Calculated properties

| formula | symmetry | system | method | remark | result |
|---|---|---|---|---|---|
| Zn3Hf | Pm-3m | - | LDA | - | C44 100.3 GPa; Poisson's ratio (Voigt–Reuss–Hill average) 0.300; speed of sound (longitudinal, polycrystalline) 4.520 km s⁻¹; vt (polycrystal) 2.414 km s⁻¹; elastic Debye temperature θD 327.0 K |
| Ga3In2Hf3 | P-6m2 | - | LDA | - | DOS within ~0.2 eV of EF 0.559 states/eV per atom |
| B4SbP3 | P-43m | ε_biax = +2% in the (110) plane | GLLB-SC | - | theoretical electronic band gap 1.15 eV |
| Ge2N2O | Cmc21 | +2.4% [001] uniaxial strain | PBE | - | hole effective mass (harmonic mean over directions) 1.570 m_0; strain energy per atom 5.578 meV atom⁻¹; tension-positive uniaxial stress 5.426 GPa |
| Co4HfZrSi4 | Cmmm | -3% uniaxial strain along [010] | MACE-MPA-0 (machine-learned potential) | - | strain energy per atom 6.916 meV atom⁻¹; tension-positive uniaxial stress -5.472 GPa |
| 2H-NbSe2 | P63/mmc | +1% biaxial strain in the (0001) plane | GFN1-xTB (tight binding) | doubtful: it relaxed to a cell whose proportions differ from the given one's by over 8% | DOS within ~0.2 eV of EF 1.496 states/eV per atom; strain energy per atom 1.517 meV atom⁻¹; average in-plane stress (tensile positive) 1.068 GPa |
| ZrZn3 | Pm-3m | - | WC | - | bulk modulus K 109 GPa |
| RuLiN | P63mc | ε_biax = +0.8% in the (0001) plane | SevenNet-0 (machine-learned potential) | - | strain energy per atom 0.521 meV atom⁻¹; average in-plane stress (tensile positive) 0.810 GPa |